DFT results

Crystal	System	Functional	Remark	Result
Pca2₁ Hf0.5Zr0.5O2 with 6.25% Al on cation sites, compensated by vacancies on 1.56% of O sites	(111) film at 0% biaxial strain, one quasi-random Hf15Zr15Al2O63 cell, single domain, axis 1 the long one and 3 along the polarization as counted from fluorite	GGA-PBEsol	not checked against measurements	effective piezoelectric coefficient d33,f of a clamped film along the film normal -3.98 pm/V
GaCl3 adsorbed on the clean NiSi(010) surface, indexed in the Pnma setting with b shortest	coverage 0.89 per nm², intact	r²SCAN+rVV10	not checked against measurements; partly dissociated, with a bond stretched by over 18%; the thin slab distorts; counts from the monomer, though the vapour can be largely dimers; the surface is metastable, as it has a lower form; at best metastable, as a reacted form is lower in r2SCAN+rVV10	adsorption energy, negative when adsorption is favourable -2.85 eV
single interstitial Li atom in a-Si2N2O	charge +1, mean over cells' lowest sites	r2SCAN meta-GGA	this method missed its lab check; a learned potential made the glass; the guest binds to a flaw of the glass in some cells	first-neighbour distance of the Li atom 1.93 Å
amorphous TiO2	one He atom, at one cell's lowest site, centred 2.32 Å from the nearest atom of the undisturbed glass, closest contact He to O 2.40 Å, at rest	r²SCAN+rVV10	a learned potential made the glass	q_Bader(He) -0.03 e; maximum atomic displacement of the glass 0.08 Å; energy cost of deforming the glass 0.02 eV
gas-phase reaction AlMe2(NHiPr) → AlHMe2 + HN=CMe2	-	ωB97M(2)//PBE0-D3(BJ)	not checked against measurements; the saddle lies below the separated products	H_TS − H_reactants at 298 K, single step 139.0 kJ mol⁻¹
gaseous Se(iPr)Cl⁺	doublet, cation of: chloro(isopropyl)selenium	ωB97X-D3(BJ)	-	ZPE correction 2.612 eV
a-Al2O3 with a surface OH coverage of 7.2 per nm²	reaction O-H* + MoO2Cl2 → O-MoO2Cl* + HCl at a full inhibitor layer of butyltrihydroxysilane (bound by Si(nBu)(OH)3 + OH* → SiC4H11O3* + H2O; 3.6 per nm²), less one molecule per cell,, 1.11 nm² cell, gas at 10 Pa	transition-state theory on HSE06-D3(BJ)//r²SCAN+rVV10	not checked against measurements; an unconfirmed saddle; one patch of a glass that a learned potential made; the slab has a lower form; with estimated vibrations	Arrhenius activation energy for reaction from the adsorbed state (400 °C) 0.17 eV; log10(k/s⁻¹) from the adsorbed state at 400 °C 11.9; log10(k_rev/s⁻¹) at 400 °C 13.0; log10 of the reaction probability per surface collision at 400 °C 0.0
Pca2₁ ZrO2 with 3.12% Co on cation sites, compensated by vacancies on 1.56% of O sites	stress-free, one quasi-random Zr31CoO63 cell, uniform polarization reversal through the tetragonal structure	DFT-LDA	the same calculation in r2SCAN+rVV10 missed its lab check; real films switch at far lower fields	intrinsic switching field from the maximum slope of the energy path, forward 8.2 MV/cm; homogeneous-switching coercive field from the path's steepest slope, backward 7.3 MV/cm
Mo(110) with adsorbed MoH(CO)2	-	rev-vdW-DF2	this method missed its lab check	formation energy taking Mo(s), CH4(g), H2O(g) and H2(g) as the reference states 1.25 eV
decomposition of surface-bound RuO2 to surface-bound RuO and O on Ru(0001) with 15.7 coadsorbed Si atoms per nm²	1.02 nm² cell	harmonic transition-state theory on RPBE//rev-vdW-DF2	the layer is metastable; no saddle was found on the path	decadic logarithm of the forward rate coefficient in s⁻¹ at 200 °C 12.1; decadic logarithm of the forward rate coefficient in s⁻¹ at 300 °C 12.5; decadic logarithm of the forward rate coefficient in s⁻¹ at 400 °C 12.7; log10 k_b (s⁻¹ per site, unit coverages) at 300 °C 9.5; log10 of the reactive sticking probability at 300 °C 0.0
amorphous Ga-Zn oxide (Ga:Zn = 1:1)	Ga atom (neighbours O at 1.88, 1.91, 1.93, 2.01 and 2.02 Å; nearest metal Ga at 3.13 Å), defect-free, quenched sample 2	LAK ΔSCF on r²SCAN geometries	not checked against measurements; a learned potential made the glass	Ga 2p BE shift vs. mean Ga BE of the defect-free film -0.12 eV
amorphous In-Ga-Zn oxide (In:Ga:Zn = 4:1:1)	In atom (bonded to 5 O; 3.27 Å from the defect) at interstitial H (charge +1; as a hydroxyl; nearest metals Zn at 2.5 Å, In at 2.6 Å, Ga at 2.6 Å, In at 2.7 Å and In at 3.0 Å)	HSE06 on r²SCAN geometries	such values missed their lab check, which had only other elements; a learned potential made the glass	QCC C_Q for In-115 326 MHz